First-principles data

- Al2Co2Si in #164: r²SCAN phonon-limited resistivity at 300 K along the best direction in r2SCAN, with any correction for spin-orbit coupling 10.44 μΩ cm
- In3Se2S2 in #12: r²SCAN phonon-limited resistivity at 300 K along the best direction in r2SCAN, with any correction for spin-orbit coupling 59.62 μΩ cm
- VNb2C2 in #160, spin-orbit: if heavy: r²SCAN phonon-limited resistivity at 300 K along the best direction in r2SCAN, with any correction for spin-orbit coupling 16.39 μΩ cm, ratio of the highest to the lowest resistivity by direction in r2SCAN, with any correction for spin-orbit coupling 1.17, phonon-limited resistivity at 77 K by Ziman's formula in r2SCAN, with any correction for spin-orbit coupling 1.40 μΩ cm, rise of the phonon-limited resistivity with temperature at 300 K in r2SCAN, with any correction for spin-orbit coupling 0.457 % per K, Drude lifetime of the electrons at 300 K in r2SCAN, with any correction for spin-orbit coupling 11.8 fs, plasma energy in r2SCAN, with any correction for spin-orbit coupling 4.79 eV
- AgBr2 in #12: r²SCAN phonon-limited resistivity at 300 K along the best direction in r2SCAN, with any correction for spin-orbit coupling 55.60 μΩ cm
- Sc2GeS in #166: r²SCAN phonon-limited resistivity at 300 K along the best direction in r2SCAN, with any correction for spin-orbit coupling 24.34 μΩ cm
- CdPd5As in #123: r²SCAN phonon-limited resistivity at 300 K along the best direction in r2SCAN, with any correction for spin-orbit coupling 7.79 μΩ cm
- NbNi4Ag in F-43m, spin-orbit: if heavy: r²SCAN phonon-limited resistivity at 300 K along the best direction in r2SCAN, with any correction for spin-orbit coupling 32.77 μΩ cm, ratio of the highest to the lowest resistivity by direction in r2SCAN, with any correction for spin-orbit coupling 1.00, phonon-limited resistivity at 77 K by Ziman's formula 4.65 μΩ cm, rise of the phonon-limited resistivity with temperature at 300 K in r2SCAN, with any correction for spin-orbit coupling 0.370 % per K, Drude lifetime of the electrons at 300 K in r2SCAN, with any correction for spin-orbit coupling 31.6 fs, plasma energy in r2SCAN, with any correction for spin-orbit coupling 2.17 eV
- Ti2ScN3 in #71: r²SCAN phonon-limited resistivity at 300 K along the best direction in r2SCAN, with any correction for spin-orbit coupling 16.70 μΩ cm
- Pd12Zr3Mg in #123: r²SCAN phonon-limited resistivity at 300 K along the best direction in r2SCAN, with any correction for spin-orbit coupling 9.48 μΩ cm
- Al2NbTi3C2 in #156: r²SCAN phonon-limited resistivity at 300 K along the best direction in r2SCAN, with any correction for spin-orbit coupling 15.53 μΩ cm
- EuGe2-type BaSi2: r²SCAN phonon-limited resistivity at 300 K along the best direction in r2SCAN, with any correction for spin-orbit coupling 27.65 μΩ cm
- Nb2TiC3 in #12: r²SCAN phonon-limited resistivity at 300 K along the best direction in r2SCAN, with any correction for spin-orbit coupling 20.32 μΩ cm
- MgCu2 in Fd-3m: r²SCAN phonon-limited resistivity at 300 K along the best direction in r2SCAN, with any correction for spin-orbit coupling 4.67 μΩ cm
- Al4ZrC4 in #164: r²SCAN phonon-limited resistivity at 300 K along the best direction in r2SCAN, with any correction for spin-orbit coupling 65.25 μΩ cm
- Y8Ge5As in I-4: r²SCAN phonon-limited resistivity at 300 K along the best direction in r2SCAN, with any correction for spin-orbit coupling 218.76 μΩ cm
- Ti3ZrN4 in #221: r²SCAN phonon-limited resistivity at 300 K along the best direction in r2SCAN, with any correction for spin-orbit coupling 22.44 μΩ cm
- Ti3AlN2 MAX phase, spin-orbit: if heavy: r²SCAN phonon-limited resistivity at 300 K along the best direction in r2SCAN, with any correction for spin-orbit coupling 61.36 μΩ cm, ratio of the highest to the lowest resistivity by direction in r2SCAN, with any correction for spin-orbit coupling 1.19, phonon-limited resistivity at 77 K by Ziman's formula in r2SCAN, with any correction for spin-orbit coupling 3.70 μΩ cm, rise of the phonon-limited resistivity with temperature at 300 K in r2SCAN, with any correction for spin-orbit coupling 0.474 % per K, Drude lifetime of the electrons at 300 K in r2SCAN, with any correction for spin-orbit coupling 10.2 fs, plasma energy in r2SCAN, with any correction for spin-orbit coupling 2.72 eV
- Co3DySi2 in #74: r²SCAN phonon-limited resistivity at 300 K along the best direction in r2SCAN, with any correction for spin-orbit coupling 10.48 μΩ cm
- MoAs in P-6m2: r²SCAN phonon-limited resistivity at 300 K along the best direction in r2SCAN, with any correction for spin-orbit coupling 12.08 μΩ cm
- Sr4Zn3Si5 in P63/mmc, spin-orbit: if heavy: r²SCAN phonon-limited resistivity at 300 K along the best direction in r2SCAN, with any correction for spin-orbit coupling 77.00 μΩ cm, ratio of the highest to the lowest resistivity by direction in r2SCAN, with any correction for spin-orbit coupling 1.76, phonon-limited resistivity at 77 K by Ziman's formula in r2SCAN, with any correction for spin-orbit coupling 13.70 μΩ cm, rise of the phonon-limited resistivity with temperature at 300 K 0.369 % per K, Drude lifetime of the electrons at 300 K in r2SCAN, with any correction for spin-orbit coupling 15.6 fs, plasma energy in r2SCAN, with any correction for spin-orbit coupling 1.87 eV
- NbTiB4 in #71, spin-orbit: if heavy: r²SCAN phonon-limited resistivity at 300 K along the best direction in r2SCAN, with any correction for spin-orbit coupling 5.62 μΩ cm, ratio of the highest to the lowest resistivity by direction in r2SCAN, with any correction for spin-orbit coupling 1.13, phonon-limited resistivity at 77 K by Ziman's formula in r2SCAN, with any correction for spin-orbit coupling 0.27 μΩ cm, rise of the phonon-limited resistivity with temperature at 300 K in r2SCAN, with any correction for spin-orbit coupling 0.504 % per K, Drude lifetime of the electrons at 300 K in r2SCAN, with any correction for spin-orbit coupling 18.4 fs, plasma energy in r2SCAN, with any correction for spin-orbit coupling 6.68 eV
- TiSc2N3 in #139: r²SCAN phonon-limited resistivity at 300 K along the best direction in r2SCAN, with any correction for spin-orbit coupling 14.79 μΩ cm
- Sr3Ag2 in R-3: r²SCAN phonon-limited resistivity at 300 K along the best direction in r2SCAN, with any correction for spin-orbit coupling 31.24 μΩ cm
- In5ZnZr6 in #65: r²SCAN phonon-limited resistivity at 300 K along the best direction in r2SCAN, with any correction for spin-orbit coupling 16.95 μΩ cm
- Sc2MgS3 in #71, spin-orbit: if heavy: r²SCAN phonon-limited resistivity at 300 K along the best direction in r2SCAN, with any correction for spin-orbit coupling 27.57 μΩ cm, ratio of the highest to the lowest resistivity by direction in r2SCAN, with any correction for spin-orbit coupling 3.11, phonon-limited resistivity at 77 K by Ziman's formula in r2SCAN, with any correction for spin-orbit coupling 5.83 μΩ cm, rise of the phonon-limited resistivity with temperature at 300 K 0.367 % per K, Drude lifetime of the electrons at 300 K in r2SCAN, with any correction for spin-orbit coupling 6.4 fs, plasma energy in r2SCAN, with any correction for spin-orbit coupling 4.39 eV
- VMo3 in Fm-3m: r²SCAN phonon-limited resistivity at 300 K along the best direction in r2SCAN, with any correction for spin-orbit coupling 4.89 μΩ cm
- GaTi3N in #63: r²SCAN phonon-limited resistivity at 300 K along the best direction in r2SCAN, with any correction for spin-orbit coupling 15.63 μΩ cm
- Zr4N5 in C2/m: r²SCAN phonon-limited resistivity at 300 K along the best direction in r2SCAN, with any correction for spin-orbit coupling 49.38 μΩ cm
- AlCa3Ge3 in #44, spin-orbit: if heavy: r²SCAN phonon-limited resistivity at 300 K along the best direction in r2SCAN, with any correction for spin-orbit coupling 49.26 μΩ cm, ratio of the highest to the lowest resistivity by direction in r2SCAN, with any correction for spin-orbit coupling 4.68, phonon-limited resistivity at 77 K by Ziman's formula 16.10 μΩ cm, rise of the phonon-limited resistivity with temperature at 300 K in r2SCAN, with any correction for spin-orbit coupling 0.353 % per K, Drude lifetime of the electrons at 300 K in r2SCAN, with any correction for spin-orbit coupling 6.9 fs, plasma energy in r2SCAN, with any correction for spin-orbit coupling 2.85 eV
- Ga3PdSr2 in #191, spin-orbit: if heavy: r²SCAN phonon-limited resistivity at 300 K along the best direction in r2SCAN, with any correction for spin-orbit coupling 42.59 μΩ cm, ratio of the highest to the lowest resistivity by direction in r2SCAN, with any correction for spin-orbit coupling 3.08, phonon-limited resistivity at 77 K by Ziman's formula in r2SCAN, with any correction for spin-orbit coupling 11.45 μΩ cm, rise of the phonon-limited resistivity with temperature at 300 K in r2SCAN, with any correction for spin-orbit coupling 0.345 % per K, Drude lifetime of the electrons at 300 K in r2SCAN, with any correction for spin-orbit coupling 4.6 fs, plasma energy in r2SCAN, with any correction for spin-orbit coupling 4.40 eV
- GaCu2Ca2 in #71: r²SCAN phonon-limited resistivity at 300 K along the best direction in r2SCAN, with any correction for spin-orbit coupling 11.24 μΩ cm
- Sc6Se2S3 in #12: r²SCAN phonon-limited resistivity at 300 K along the best direction in r2SCAN, with any correction for spin-orbit coupling 46.51 μΩ cm